| compound | space group | functional | result |
|---|---|---|---|
| Rb3NdTm2Se6 | C2/m | r2SCAN+rVV10 | hole effective mass along [100] 0.52 m₀; hole eff. mass (b direction) 0.53 m₀; hole effective mass perpendicular to the ab plane 3.5 m₀ |
| Fe5B2 | Cmmm | r2SCAN | real part of the dielectric function at 633 nm 1.7; ε″(633 nm) 25 |
| K3BAs2 | C2/c | r2SCAN+rVV10 | main component Vzz of the EFG tensor at B -2.59 ×10²¹ V/m²; quadrupole asymmetry parameter for boron 0.00; absolute value of the nuclear quadrupole coupling constant of boron 2.54 MHz; frequency of the uppermost B NQR line 1.27 MHz; main component Vzz of the EFG tensor at As -2.78 ×10²¹ V/m²; quadrupole asymmetry parameter for arsenic 0.09 |
| C15H15N3OS | P-1 | r2SCAN+rVV10 | density of states effective mass for electrons 4.0 m₀; Nc at room temperature 2e+20 cm⁻³; ΔE to next CB 0.01 eV; hole effective mass 18 m₀; hole density-of-states effective mass 13 m₀; effective density of states in the valence band at room temperature 1.1e+21 cm⁻³ |